Simulation summary

Within r2SCAN-D4/SMD//B3LYP-D4, Si–O bond cleavage in Si(OH)3-OSi(OH)3 (SiO2 cluster model) by HF2⁻ and NH4⁺ in aqueous solution (1 M pre-complexed etchant, +3 explicit H2O, associative route) (remark: this method missed its lab check) is found to have a Gibbs energy of activation at 25 °C taken as the largest increase from the reactants or any preceding minimum of 45.0 kJ/mol and a per-bond log10 TST rate (rate in s⁻¹) for 1 M preassociated etchant at T = 25 °C of 4.9.

Si–H bond scission by F⁻(aq) in the silicon model cluster SiH2(SiH3)–H (extra explicit waters: 3, etchant: 1 M, mechanism: associative) was studied in DLPNO-CCSD(T)/CBS//B3LYP-D4 plus ωB97M-V/SMD solvation (remark: this method missed its lab check), where its Gibbs energy of activation at 25 °C taken as the largest increase from the reactants or any preceding minimum equals 122.9 kJ/mol and its log10(k_Eyring/s⁻¹) per bond at 25 °C with 1 mol/L etchant equals -8.7.

Within DLPNO-CCSD(T)/CBS//B3LYP-D4 plus ωB97M-V/SMD solvation, the aqueous cleavage of the Si-Si bond of Si(OH)3-SiH2OH (a cluster model of silicon) by water (3 further explicit waters, in pure water, associative path) (remark: this method missed its lab check) is found to have a Gibbs energy of activation at 25 °C taken as the largest increase from the reactants or any preceding minimum of 122.1 kJ/mol and a log10 of the pseudo-first-order Eyring rate constant per bond in s⁻¹ at 25 °C in pure water of -8.6.

rupture of the silicon–oxygen bond of the low-k organosilicate model compound Si(CH3)2(OH)-OH by HF in an aqueous medium (extra explicit waters: 3, etchant: 1 M, mechanism: direct (no adduct), path: alternative to the lowest found) was studied in ωB97M-V/SMD//B3LYP-D4 (remark: this method missed its lab check), where its Gibbs energy of activation at 25 °C taken as the largest increase from the reactants or any preceding minimum equals 97.7 kJ/mol.

H2O2-mediated oxidation of the silicon model compound Si(SiH3)3–H at the Si–H bond in aqueous solution (3 extra explicit H2O, [etchant] = 1 M, multistep oxidation pathway) was studied in ωB97M-V/SMD//B3LYP-D4 (remark: this method missed its lab check), where its Gibbs energy of activation at 25 °C taken as the largest increase from the reactants or any preceding minimum equals 152.0 kJ/mol, its log10(k_Eyring/s⁻¹) per bond at 25 °C with 1 mol/L etchant equals -13.8 and its Eyring log(k2/M⁻¹ s⁻¹) per bond at 25 °C and infinite dilution equals -13.8.

Si-Si bond cleavage in SiH(SiH3)(OH)-SiH3 (a cluster model of silicon) by HF in aqueous solution (extra explicit waters: 3, etchant: 1 M, mechanism: associative) was studied in r2SCAN-D4/SMD//B3LYP-D4 (remark: this method missed its lab check), where its Gibbs energy of activation at 25 °C taken as the largest increase from the reactants or any preceding minimum equals 86.8 kJ/mol and its log10(k_Eyring/s⁻¹) per bond at 25 °C with 1 mol/L etchant equals -2.4.

acidic Zr–O hydrolysis (cluster: ZrF3-OZr(OH)3, model for: ZrO2, etchant: aq. H3O⁺) (microsolvated by 3 additional H2O, c(etchant) = 1 mol/L, bond hydrolysis) was studied in ωB97M-V/C-PCM//B3LYP-D4 (remark: this method missed its lab check; the metal has fewer neighbors than in many solids, so may react far more easily than its film; the metal may hold too few waters; ωB97M-V's barriers on metals are below measured ones; forms with a further bridge, which can be much lower, were left out), where its Gibbs energy of activation at 25 °C taken as the largest increase from the reactants or any preceding minimum equals 54.5 kJ/mol and its log10(k_Eyring/s⁻¹) per bond at 25 °C with 1 mol/L etchant equals 3.2.

the aqueous cleavage of the Si-Si bond of SiH3-SiH3 (a cluster model of silicon) by water (helped by HF) (extra explicit H2O: 3, etchant: 1 mol/L, pathway: direct, no adduct) was studied in LC-ωPBE-D3(BJ)/SMD//B3LYP-D4 (remark: this method missed its lab check), where its Gibbs energy of activation at 25 °C taken as the largest increase from the reactants or any preceding minimum equals 150.4 kJ/mol and its log10(k_Eyring/s⁻¹) per bond at 25 °C with 1 mol/L etchant equals -13.6.